Computed values

Crystal	Case	Functional	Remark	Result
solid Ni(C8H16N3S2)2 (C8H16N3S2 has SMILES CCN(CC)C([S-])=NC(=S)N(C)C)	molecular crystal in the P21/c structure, primitive cell of 2 formula units	r2SCAN-D4//rev-vdW-DF2	the same calculation in rev-vdW-DF2 missed its lab check on differences between like compounds; melting and decomposition are ignored; this method overstates metal-organics' vapor pressures, on average over tenfold; a very soft mode may overstate the entropy and pressure	common logarithm of the equilibrium vapor pressure in Pa at 25 °C -13.5; common logarithm of the equilibrium vapor pressure in Pa at 275 °C 2.4; common logarithm of the equilibrium vapor pressure in Pa at 325 °C 4.0; common logarithm of the equilibrium vapor pressure in Pa at 375 °C 5.3; T_sub at a vapor pressure of 1 Torr 540 K
solid C3H9B3Cl9N3Si3 (SMILES Cl[Si](Cl)(Cl)CB1NB(C[Si](Cl)(Cl)Cl)NB(C[Si](Cl)(Cl)Cl)N1)	molecular crystal in the R3c structure, primitive cell of 2 formula units	PBE0-D4//rev-vdW-DF2	the same calculation in rev-vdW-DF2 missed its lab check on differences between like compounds; melting and decomposition are ignored	common logarithm of the equilibrium vapor pressure in Pa at 25 °C -6.9; common logarithm of the equilibrium vapor pressure in Pa at 150 °C 0.6; common logarithm of the equilibrium vapor pressure in Pa at 200 °C 2.5; common logarithm of the equilibrium vapor pressure in Pa at 250 °C 4.0; T_sub at a vapor pressure of 1 Torr 463 K
solid Ga2(C5H9O2)2(C4H9)4 (C5H9O2 has SMILES [O-]CC1CCCO1, C4H9 has SMILES [CH2-]C(C)C)	molecular solid, space group P-1, 1 formula unit in the primitive cell, assumed isostructural with the aluminum analog	r2SCAN+rVV10//rev-vdW-DF2	the same calculation in rev-vdW-DF2 missed its lab check on differences between like compounds; melting and decomposition are ignored	common logarithm of the equilibrium vapor pressure in Pa at 25 °C -9.2; common logarithm of the equilibrium vapor pressure in Pa at 150 °C -0.4; common logarithm of the equilibrium vapor pressure in Pa at 200 °C 1.8; common logarithm of the equilibrium vapor pressure in Pa at 250 °C 3.5; T_sub at a vapor pressure of 1 Torr 483 K
solid Hf2(C6H15NSi)2(NMe2)4 (C6H15NSi has SMILES CC(C)(C)[Si](C)(C)[N-2])	molecular crystal in the P21/c structure, primitive cell of 2 formula units	rev-vdW-DF2	this method missed its lab check on differences between like compounds; melting and decomposition are ignored; this method overstates metal-organics' vapor pressures, on average over tenfold; this functional's sublimation energies depend on the pseudopotentials	common logarithm of the equilibrium vapor pressure in Pa at 25 °C -6.3; common logarithm of the equilibrium vapor pressure in Pa at 125 °C 0.4; common logarithm of the equilibrium vapor pressure in Pa at 175 °C 2.6; common logarithm of the equilibrium vapor pressure in Pa at 225 °C 4.3; T_sub at a vapor pressure of 1 Torr 437 K
solid Fe(C5H4I)(C5H5) (C5H4I has SMILES Ic1cc[cH-]c1)	molecular crystal, space group Pc, 4 formula units per primitive cell	PBE0-D4//rev-vdW-DF2	the same calculation in rev-vdW-DF2 missed its lab check on differences between like compounds; melting and decomposition are ignored; this method overstates metal-organics' vapor pressures, on average over tenfold	common logarithm of the equilibrium vapor pressure in Pa at 25 °C 0.8; common logarithm of the equilibrium vapor pressure in Pa at 75 °C 2.9; common logarithm of the equilibrium vapor pressure in Pa at 125 °C 4.4; T_sub at a vapor pressure of 1 Torr 328 K
solid Fe(C14H8F6) (C14H8F6 has SMILES FC1(F)C(F)(F)C(F)([c-]2cccc2)C1(F)[c-]1cccc1)	molecular crystal in the P21/c structure, primitive cell of 4 formula units	r2SCAN+rVV10//rev-vdW-DF2	the same calculation in rev-vdW-DF2 missed its lab check on differences between like compounds; melting and decomposition are ignored	common logarithm of the equilibrium vapor pressure in Pa at 25 °C -3.9; common logarithm of the equilibrium vapor pressure in Pa at 50 °C -2.4; common logarithm of the equilibrium vapor pressure in Pa at 100 °C 0.0; common logarithm of the equilibrium vapor pressure in Pa at 150 °C 1.9; T_sub at a vapor pressure of 1 Torr 432 K